When CoAgAl2 [P4/mmm] (-3% biaxial strain in (001), no Poisson relaxation) is calculated with WC, the density of states within about 0.2 eV of the Fermi level is 0.357 states/eV per atom, the spin polarisation near the Fermi level is 14.87 % and the largest spin moment on one atom is 0.433 μB.